ZnV2O6 (Pbcn); a learned potential, quasi-harmonic to first order, on a structure that the potential relaxed and DFT didn't; direction-averaged linear CTE at 300 K (MLIP) 9.0 ppm/°C; mean linear thermal expansion coefficient from 300 to 1000 K predicted by a machine-learning potential 10.3 ppm/°C; average Grüneisen parameter at 300 K from a machine-learning potential 1.38; constant-volume temperature derivative of pressure at 300 K from a machine-learned force field 4.14 MPa/K; linear thermal expansion coefficient along the a axis at 300 K from a machine-learning potential 8.9 ppm/°C; linear thermal expansion coefficient along the b axis at 300 K from a machine-learned potential 12.9 ppm/°C
ReScC2 (P6_3/mmc); a learned potential, quasi-harmonic to first order, on a structure that the potential relaxed and DFT didn't; direction-averaged linear CTE at 300 K (MLIP) 4.4 ppm/°C; mean linear thermal expansion coefficient from 300 to 1000 K predicted by a machine-learning potential 5.7 ppm/°C; average Grüneisen parameter at 300 K from a machine-learning potential 1.43; constant-volume temperature derivative of pressure at 300 K from a machine-learned force field 3.78 MPa/K; linear thermal expansion coefficient along the a axis at 300 K from a machine-learning potential 4.2 ppm/°C; linear thermal expansion coefficient along the b axis at 300 K from a machine-learned potential 4.2 ppm/°C
CuZn2Ga (Pnma); a learned potential, quasi-harmonic to first order, on a structure that the potential relaxed and DFT didn't; direction-averaged linear CTE at 300 K (MLIP) 26.8 ppm/°C; average Grüneisen parameter at 300 K from a machine-learning potential 2.37; constant-volume temperature derivative of pressure at 300 K from a machine-learned force field 6.72 MPa/K; linear thermal expansion coefficient along the a axis at 300 K from a machine-learning potential 3.1 ppm/°C; linear thermal expansion coefficient along the b axis at 300 K from a machine-learned potential 72.5 ppm/°C; coefficient of linear thermal expansion parallel to c at 300 K (machine learning force field) 4.8 ppm/°C
RhIrAs (F-43m); a learned potential, quasi-harmonic to first order, on a structure that the potential relaxed and DFT didn't; direction-averaged linear CTE at 300 K (MLIP) 7.4 ppm/°C; mean linear thermal expansion coefficient from 300 to 1000 K predicted by a machine-learning potential 7.7 ppm/°C; average Grüneisen parameter at 300 K from a machine-learning potential 2.07; constant-volume temperature derivative of pressure at 300 K from a machine-learned force field 5.22 MPa/K; linear thermal expansion coefficient along the a axis at 300 K from a machine-learning potential 7.4 ppm/°C; linear thermal expansion coefficient along the b axis at 300 K from a machine-learned potential 7.4 ppm/°C
Zn2PdMg2Pr (Amm2); a learned potential, quasi-harmonic to first order, on a structure that the potential relaxed and DFT didn't; direction-averaged linear CTE at 300 K (MLIP) 18.1 ppm/°C; average Grüneisen parameter at 300 K from a machine-learning potential 1.83; constant-volume temperature derivative of pressure at 300 K from a machine-learned force field 3.67 MPa/K; linear thermal expansion coefficient along the a axis at 300 K from a machine-learning potential 10.2 ppm/°C; linear thermal expansion coefficient along the b axis at 300 K from a machine-learned potential 21.9 ppm/°C; coefficient of linear thermal expansion parallel to c at 300 K (machine learning force field) 22.1 ppm/°C
Al8Os3TiY2 (Cmcm); a learned potential, quasi-harmonic to first order, on a structure that the potential relaxed and DFT didn't; direction-averaged linear CTE at 300 K (MLIP) 7.7 ppm/°C; mean linear thermal expansion coefficient from 300 to 1000 K predicted by a machine-learning potential 8.4 ppm/°C; average Grüneisen parameter at 300 K from a machine-learning potential 1.35; constant-volume temperature derivative of pressure at 300 K from a machine-learned force field 2.96 MPa/K; linear thermal expansion coefficient along the a axis at 300 K from a machine-learning potential 8.6 ppm/°C; linear thermal expansion coefficient along the b axis at 300 K from a machine-learned potential 11.1 ppm/°C
Al9Os3Hf2 (Cmcm); a learned potential, quasi-harmonic to first order, on a structure that the potential relaxed and DFT didn't; direction-averaged linear CTE at 300 K (MLIP) 8.0 ppm/°C; mean linear thermal expansion coefficient from 300 to 1000 K predicted by a machine-learning potential 8.7 ppm/°C; average Grüneisen parameter at 300 K from a machine-learning potential 1.58; constant-volume temperature derivative of pressure at 300 K from a machine-learned force field 3.67 MPa/K; linear thermal expansion coefficient along the a axis at 300 K from a machine-learning potential 8.4 ppm/°C; linear thermal expansion coefficient along the b axis at 300 K from a machine-learned potential 11.3 ppm/°C
Pt6Li5P6 (Im-3m); a learned potential, quasi-harmonic to first order, on a structure that the potential relaxed and DFT didn't; direction-averaged linear CTE at 300 K (MLIP) 11.0 ppm/°C; mean linear thermal expansion coefficient from 300 to 1000 K predicted by a machine-learning potential 12.0 ppm/°C; average Grüneisen parameter at 300 K from a machine-learning potential 1.31; constant-volume temperature derivative of pressure at 300 K from a machine-learned force field 3.27 MPa/K; linear thermal expansion coefficient along the a axis at 300 K from a machine-learning potential 11.0 ppm/°C; linear thermal expansion coefficient along the b axis at 300 K from a machine-learned potential 11.0 ppm/°C
Nb2Zr3Si3C (P6_3/mcm); a learned potential, quasi-harmonic to first order, on a structure that the potential relaxed and DFT didn't; direction-averaged linear CTE at 300 K (MLIP) 6.3 ppm/°C; mean linear thermal expansion coefficient from 300 to 1000 K predicted by a machine-learning potential 7.0 ppm/°C; average Grüneisen parameter at 300 K from a machine-learning potential 1.52; constant-volume temperature derivative of pressure at 300 K from a machine-learned force field 3.41 MPa/K; linear thermal expansion coefficient along the a axis at 300 K from a machine-learning potential 5.2 ppm/°C; linear thermal expansion coefficient along the b axis at 300 K from a machine-learned potential 5.2 ppm/°C
SnYLuC (P6_3mc); a learned potential, quasi-harmonic to first order, on a structure that the potential relaxed and DFT didn't; direction-averaged linear CTE at 300 K (MLIP) 9.0 ppm/°C; mean linear thermal expansion coefficient from 300 to 1000 K predicted by a machine-learning potential 9.6 ppm/°C; average Grüneisen parameter at 300 K from a machine-learning potential 1.39; constant-volume temperature derivative of pressure at 300 K from a machine-learned force field 2.42 MPa/K; linear thermal expansion coefficient along the a axis at 300 K from a machine-learning potential 10.6 ppm/°C; linear thermal expansion coefficient along the b axis at 300 K from a machine-learned potential 10.6 ppm/°C
MgTcB4 (Pbam); a learned potential, quasi-harmonic to first order, on a structure that the potential relaxed and DFT didn't; direction-averaged linear CTE at 300 K (MLIP) 5.9 ppm/°C; mean linear thermal expansion coefficient from 300 to 1000 K predicted by a machine-learning potential 7.7 ppm/°C; average Grüneisen parameter at 300 K from a machine-learning potential 1.30; constant-volume temperature derivative of pressure at 300 K from a machine-learned force field 3.65 MPa/K; linear thermal expansion coefficient along the a axis at 300 K from a machine-learning potential 5.1 ppm/°C; linear thermal expansion coefficient along the b axis at 300 K from a machine-learned potential 6.8 ppm/°C
Zn12Lu (I4/mmm); a learned potential, quasi-harmonic to first order, on a structure that the potential relaxed and DFT didn't; direction-averaged linear CTE at 300 K (MLIP) 21.2 ppm/°C; average Grüneisen parameter at 300 K from a machine-learning potential 2.06; constant-volume temperature derivative of pressure at 300 K from a machine-learned force field 5.35 MPa/K; linear thermal expansion coefficient along the a axis at 300 K from a machine-learning potential 19.8 ppm/°C; linear thermal expansion coefficient along the b axis at 300 K from a machine-learned potential 19.8 ppm/°C; coefficient of linear thermal expansion parallel to c at 300 K (machine learning force field) 24.1 ppm/°C